First-principles data

Calculations on the (001) surface of MnP-type PdSi [Pnma] (9.3 Å film) with GGA-PBE yield a mean density of states in a window of roughly ±0.2 eV centred on EF of 0.507 states/eV per atom.

Calculations on the (11-20) surface of TiNbN2 [P-6m2] (7.3 Å film) with GGA-PBEsol yield a mean density of states in a window of roughly ±0.2 eV centred on EF of 0.539 states/eV per atom.

With GGA-PBE, we obtain for the (101) face of B1 Ni2 [I4/mcm] (8.0 Å thick film) a mean density of states in a window of roughly ±0.2 eV centred on EF of 0.617 states/eV per atom.

With r²SCAN, we obtain for the (100) face of B2 Fe1 Ni1 [Pmn21] (4.6 Å thick film) (remark: doubtful) a mean density of states in a window of roughly ±0.2 eV centred on EF of 0.433 states/eV per atom.

With GGA-PBE, we obtain for the (001) surface of rock-salt InN [Fm-3m] (14.1 Å film) a mean density of states in a window of roughly ±0.2 eV centred on EF of 0.073 states/eV per atom.

With PBE+D3(BJ), we obtain for an atomically thin sheet of Re1 S4 W1 [Cm] (layer count 1) a mean density of states in a window of roughly ±0.2 eV centred on EF of 0.486 states/eV per atom.

Calculations on orthorhombic IrSi with WC yield a mean density of states in a window of roughly ±0.2 eV centred on EF of 0.370 states/eV per atom.

Calculations on the (100) face of N4 Nb3 Ta1 [Imm2] (5.9 Å thick film) with GGA-PBE yield a mean density of states in a window of roughly ±0.2 eV centred on EF of 0.674 states/eV per atom.

With GGA-PBE, we obtain for a (110)-oriented slab of C1 Ta1 (ca. 8 Å thick) a mean density of states in a window of roughly ±0.2 eV centred on EF of 0.335 states/eV per atom.

Calculations on a (010) film of Ti2GaSi (about 10 Å thick (on the ordered crystal's own axes), with Al for the outermost Ga) with GGA-PBE yield a mean density of states in a window of roughly ±0.2 eV centred on EF of 0.898 states/eV per atom, a spin polarisation in the vicinity of the Fermi level of -6.06 % and a highest spin moment of any atom of 0.572 μ_B.

Calculations on SrFe2As2 [I4/mmm] with GGA-PBEsol yield a mean density of states in a window of roughly ±0.2 eV centred on EF of 0.579 states/eV per atom.

Calculations on the (100) surface of B19 TiPd [Pmma] (11.5 Å film) with optB86b-vdW yield a mean density of states in a window of roughly ±0.2 eV centred on EF of 1.487 states/eV per atom.

Calculations on the (010) face of Mo1 Si8 W3 [Cmmm] (11.8 Å thick film) with PW91 yield a mean density of states in a window of roughly ±0.2 eV centred on EF of 0.483 states/eV per atom.

Calculations on an atomically thin sheet of Se4 Sn1 Ta1 [P2/m] (2 monolayers) with r2SCAN+rVV10 yield a mean density of states in a window of roughly ±0.2 eV centred on EF of 0.393 states/eV per atom.

With r2SCAN+rVV10, we obtain for Mo1 Ni1 Ru1 [C2/m] a mean density of states in a window of roughly ±0.2 eV centred on EF of 1.004 states/eV per atom.

Calculations on the (110) face of Nb1 Si4 Ti1 [F222] (6.3 Å thick film) with GGA-PBE yield a mean density of states in a window of roughly ±0.2 eV centred on EF of 0.624 states/eV per atom.